Simulation summary

Q: What does PBE0-D3(BJ) give for the gas-phase reaction MgCp2(PMe3) → MgCp2 + PMe3?
A: The Mg-P distance to the leaving ligand in the reactant is 2.651 Å, the total Wiberg-Mayer bond order to the leaving ligand is 0.25, the relaxed force constant of the bond that breaks is 45 N/m, the Bader charge on the leaving ligand in the reactant is 0.01 e and the electronic dissociation energy to unrelaxed fragments is 92 kJ/mol.